| crystal | case | theory | remark | result |
|---|---|---|---|---|
| thermal ALD of Ni2Si on Ni-terminated δ-Ni2Si(100) (axes b < a < c) from Ni(iPr-dad)2, then Si3H8 | doses: 10 Pa for 2 s then 100 Pa for 10 s, with 5 s purges, iPr-dad: 1,4-diisopropyl-1,4-diazabutadiene | a mean-field microkinetic model on optB88-vdW//rev-vdW-DF2 (worse than guessing on published processes) | this model missed its lab check; growth from the precursor alone may be false; the model has no sink for the precursor's carbon, so any that stays limits growth; saturation is unsure, as dense layers rebuild the surface; unlimited, CVD-like growth from an endless supply of gas, off the film's composition, with solid C favoured | net Ni GPC at 400 °C 250 atoms/nm²; net Si GPC at 400 °C 510 atoms/nm² |
| thermal ALD recipe for NiSi with NiCl₂(TMEDA) first, SiH₄ second and H₂ third on (111)-oriented, Ni/Si-terminated NiSi | doses: 10 Pa for 2 s then 100 Pa for 10 s then 100 Pa for 10 s, with 5 s purges, tmeda: tetramethylethylenediamine | a mean-field microkinetic model on rev-vdW-DF2 (worse than guessing on published processes) | this model missed its lab check; growth from the precursor alone may be false; the model has no sink for the precursor's carbon, so any that stays limits growth; some by-products' volatility is assumed; self-limited growth; the amount may depend on the film's assumed reach | net Ni GPC at 200 °C 4.6 atoms/nm²; net Si GPC at 200 °C 3.3 atoms/nm² |